{"compound": "CuO", "space_group": "P42/mmc", "system": "at 600 K", "method": "r²SCAN", "lattice thermal conductivity within one 100 nm grain (a) [W/(m K)]": 18, "lattice thermal conductivity within one 100 nm grain (b) [W/(m K)]": 18, "lattice thermal conductivity within one 100 nm grain (c) [W/(m K)]": 11}
{"compound": "CdIn4I6", "space_group": "P4/mnc", "method": "r²SCAN+rVV10", "highest phonon frequency [cm-1]": 153, "highest longitudinal phonon frequency at gamma [cm-1]": 152, "mean phonon frequency [cm-1]": 60, "Debye temperature of the mean phonon frequency [K]": 116, "widest phonon gap [cm-1]": 32, "zero point energy [meV/atom]": 11.2}
{"compound": "RhCuCaF6", "space_group": "No. 102", "method": "r²SCAN", "highest polar longitudinal frequency [cm-1]": 521}
{"compound": "V2TiBaO8", "space_group": "No. 12", "system": "n-type carriers", "method": "HSE06 with spin–orbit coupling", "Seebeck coefficient at 300 K (doping 1e+18 per cm³) [μV/K]": -544, "Seebeck coefficient at 300 K (doping 1e+19 per cm³) [μV/K]": -348, "Seebeck coefficient at 300 K (doping 1e+20 per cm³) [μV/K]": -165, "Seebeck coefficient at 300 K (doping 1e+21 per cm³) [μV/K]": -32}
{"compound": "MnSr3N3", "space_group": "No. 176", "method": "r²SCAN", "highest phonon frequency [cm-1]": 692, "mean phonon frequency [cm-1]": 252, "Debye temperature of the mean phonon frequency [K]": 483, "widest phonon gap [cm-1]": 150, "zero point energy [meV/atom]": 46.8, "isochoric specific heat at 298 K [J/(g K)]": 0.417}
{"compound": "SnSr2Te2S2", "space_group": "No. 11", "method": "HSE06 with spin–orbit coupling", "undoped conductivity over relaxation time (best conducting, 600 K) [×10¹⁸ per Ω m s]": 0.0018, "undoped conductivity over relaxation time (best conducting, 900 K) [×10¹⁸ per Ω m s]": 0.056, "undoped conductivity over relaxation time (second, 600 K) [×10¹⁸ per Ω m s]": 0.00075, "undoped conductivity over relaxation time (second, 900 K) [×10¹⁸ per Ω m s]": 0.022, "undoped conductivity over relaxation time (third, 600 K) [×10¹⁸ per Ω m s]": 0.00028, "undoped conductivity over relaxation time (third, 900 K) [×10¹⁸ per Ω m s]": 0.0082}
{"compound": "HfLa2CaO6", "space_group": "No. 146", "method": "r²SCAN", "strongest Raman line [cm-1]": 212, "strongest Raman line percent of area": 23, "strongest Raman line efficiency [×10⁻⁹ per cm per sr]": 120, "total Raman efficiency [×10⁻⁹ per cm per sr]": 510, "mean electronic permittivity": 4.16}
{"compound": "Li2PtO3 (lithium platinate)", "space_group": "No. 12", "method": "r²SCAN", "nearest neighbours (Pt–O) [Å]": 2.03, "nearest neighbours (Li–O) [Å]": 2.09}
{"compound": "Mg3ZnO4", "space_group": "Pmmm", "system": "at 600 K", "method": "r²SCAN", "lattice thermal conductivity [W/(m K)]": 9.0, "isotopically pure lattice thermal conductivity [W/(m K)]": 9.1, "lattice thermal conductivity in 100 nm grains [W/(m K)]": 5.8, "lattice thermal diffusivity [mm²/s]": 2.2, "isochoric heat capacity [MJ/(m³ K)]": 4.10, "heat capacity weighted anharmonic linewidth percent of frequency": 3.8}
{"compound": "ZrAlCuS4", "space_group": "No. 74", "system": "temperature: 300 K", "method": "r²SCAN", "lattice thermal conductivity within one 100 nm grain (a) [W/(m K)]": 2.1, "lattice thermal conductivity within one 100 nm grain (b) [W/(m K)]": 2.1, "lattice thermal conductivity within one 100 nm grain (c) [W/(m K)]": 1.5}
{"compound": "SrBi2O6", "space_group": "P63/mcm", "method": "HSE", "electronic permittivity": 3.77, "refractive index": 1.94, "birefringence": 0.290, "reflectance below the gap": 0.102, "electronic polarisability [Å³ per formula unit]": 16.7}
{"compound": "Al8C3N4", "space_group": "No. 166", "system": "temperature: 600 K", "method": "r²SCAN", "frequency below which heat is carried in 100 nm grains (50%) [cm-1]": 219, "frequency below which heat is carried in 100 nm grains (90%) [cm-1]": 397}
{"compound": "AuTe2Cl", "space_group": "No. 63", "method": "r²SCAN with spin–orbit coupling", "remark": "The undoped crystal's own electrons and holes change the coefficient by 10 μV/K or more up to 10²⁰ per cm³ at 300 K, up to 10²⁰ at 600 K and up to 10²⁰ at 900 K, and the second set's often at heavier doping and lower temperature too. Those values, of which some even have their sign reversed, hang on the overlap, and on giving electrons and holes the same relaxation time. r2SCAN can close a real gap. HSE06 gives these bands no gap", "undoped carriers of each sign (300 K) [per cm³]": 9.5e+19, "undoped carriers of each sign (600 K) [per cm³]": 1.2e+20, "undoped carriers of each sign (900 K) [per cm³]": 1.7e+20}
{"compound": "NaTl2RhF6", "space_group": "Fm-3m", "method": "r²SCAN", "isochoric specific heat at 298 K [J/(g K)]": 0.340}
{"compound": "Pd3Mn2O8", "space_group": "No. 12", "system": "temperature: 300 K", "method": "r²SCAN+U", "cubic forces at classical thermal displacements percent of harmonic": 15, "four phonon percent of heat carrying phonons scattering": 4, "tunnelling percent of conductivity": 2}
{"compound": "GaAgLa2S5", "space_group": "No. 36", "method": "r²SCAN", "remark": "without LO-TO splitting", "highest zone-center phonon frequency [cm-1]": 375}